Calculated properties

r2SCAN ΔSCF predicts that a nearest-neighbor Zn_Ga–V_As pair in CuAu-I ordered GaInAs2 [P-4m2, no. 115] (In and Ga in alternate (001) planes (the real alloy is mostly random), charge 0, atom: As with 1 Zn at 2.39 Å, 1 Ga at 2.45 Å and 2 In at 2.61 Å, 2.4 Å from the defect) (remark: such values missed their lab check; one k-point can split like atoms by about 0.3 eV) has an As 3d core-electron binding energy shift (ΔCEBE) relative to the pristine lattice of -0.24 eV, an initial-state contribution to the As 3d core-level shift relative to the perfect crystal of -0.28 eV and a core-hole screening component of the arsenic 3d XPS chemical shift vs. the defect-free crystal of 0.04 eV. HSE06 ΔSCF gives an As atom (bonded to 1 Ga at 2.45 Å, 1 Al at 2.58 Å and 1 In at 2.67 Å; 1.7 Å from the defect's centre; 0.8 Å into the In0.5Ga0.5As from the interface) at an As dangling bond (backed by one Al, one Ga and one In) with added F (charge -2; 0.1 Å into the In0.5Ga0.5As from the interface) in a stack of Al2O3 on As-terminated In0.5Ga0.5As(001) (remark: atoms' shifts narrowly missed their lab check; one small model of the interface; the alloy is an ordered stand-in; the passivant doesn't stay bonded at the defect; the defect has rebonded away from its first site) an As 3d binding energy shift with respect to the same atom without the defect of -1.65 eV. HSE06 ΔSCF on r2SCAN geometries gives a Se_As center in ZB GaAs (charge +1, atom: As with 4 Ga at 2.43 to 2.47 Å, 4.0 Å from the defect) (remark: such values missed their lab check; one k-point can split like atoms by about 0.3 eV) an As 3d core-electron binding energy shift (ΔCEBE) relative to the pristine lattice of 0.28 eV.